Computed values

At the ωB97X-D3(BJ) level, gaseous Fe(OH)2⁺ (sextet, cation of: dihydroxoiron) shows a stockholder (Hirshfeld) charge on Fe of 1.04 e, a sum of the O and H Hirshfeld charges in each hydroxo ligand of -0.02 e, a Hirshfeld ρ$_s$(Fe) of 4.12 and a Hirshfeld spin density on each hydroxide ligand of 0.44.
At the scalar-relativistic r2SCAN level, an isolated pair of neutral Li and C atoms (lowest electronic state found, spin-unrestricted) shows an expectation value of S² at a separation of 0.05 Å of 0.75, an expectation value of S² at a separation of 0.07 Å of 0.75, an expectation value of S² at a separation of 0.1 Å of 0.75, an expectation value of S² at a separation of 0.125 Å of 0.75, an expectation value of S² at a separation of 0.15 Å of 0.75 and an expectation value of S² at a separation of 0.2 Å of 0.75.